First-principles data

Fr2Na3Br5 in C2/m; r2SCAN+D3(BJ)-ATM; ε∞ (isotropic average) 2.652; direction-averaged n(0) 1.628
NaAg3ZrSe4 in P-43m; AK13; ε∞ (isotropic average) 4.604; direction-averaged n(0) 2.146; double refraction (ne − no) 0.000
Rb2LaBiS4 in P2/m; DFT-r2SCAN; ε∞ (isotropic average) 5.381; direction-averaged n(0) 2.320
Cs2AsBr5 in I4mm; DFT-r2SCAN; ε∞ (isotropic average) 3.182; direction-averaged n(0) 1.784; double refraction (ne − no) -0.171
Ba3La4O9 in R3; DFT-r2SCAN; ε∞ (isotropic average) 3.965; direction-averaged n(0) 1.991; double refraction (ne − no) -0.014
AgAl3As2Te2 in P-4m2; PBEsol+D3(BJ) (remark: doubtful); ε∞ (isotropic average) 9.565; direction-averaged n(0) 3.093
CsRbAuAs in Ama2; DFT-PBEsol (remark: doubtful); ε∞ (isotropic average) 7.311; direction-averaged n(0) 2.704
Ca2CdP2 in P3m1; DFT-PBEsol (remark: doubtful); ε∞ (isotropic average) 9.992; mean phonon thermal conductivity κph at a temperature of 300 K 2.307 W/m-K; lattice thermal conductivity in the c direction at 300 K 2.213 W/m-K; isotropic average of the lattice thermal conductivity tensor at 300 K in the absence of isotopic disorder 2.326 W/m-K; direction-averaged n(0) 3.161
Ba3Al2MoO9 in P-3m1; DFT-r2SCAN; ε∞ (isotropic average) 4.694; direction-averaged n(0) 2.167; double refraction (ne − no) -0.006
AgInBr2I2 in P1; DFT-PBEsol; ε∞ (isotropic average) 4.233; direction-averaged n(0) 2.057
Sc2CuAgSe4 in Cm; DFT-PBEsol (remark: doubtful); ε∞ (isotropic average) 11.74; direction-averaged n(0) 3.426
SrTeO4 in R-3m; DFT-PBEsol; ε∞ (isotropic average) 6.494; direction-averaged n(0) 2.548; frequency of the lowest Γ-point optical mode (negative values denote imaginary frequencies) 40.89 1/cm
NaScPb2O6 in R3, +1% biaxial strain in the (10-10) plane; DFT-PBEsol (remark: doubtful); ε∞ (isotropic average) 6.465; direction-averaged n(0) 2.542
ammonium bromide in Imm2; DFT-r2SCAN; ε∞ (isotropic average) 2.504; direction-averaged n(0) 1.582; vs expt.: NH4Br (cubic, Pm-3m): refractive index = 1.7108 (single crystal, at 589.3 nm, 298 K); NH4Br (solid, Pm-3m): electronic permittivity = 2.9
cubic barium zirconium oxide in Pm-3m; DFT-r2SCAN; ε∞ (isotropic average) 4.483; direction-averaged n(0) 2.117; double refraction (ne − no) 0.000; vs expt.: electronic permittivity = 4
α-PbO2-type tin(IV) oxide; HLE16; ε∞ (isotropic average) 3.991; direction-averaged n(0) 1.998; vs expt.: SnO2 (rutile, P42/mnm): electronic permittivity = 3.9, refractive index = 2 (approximate)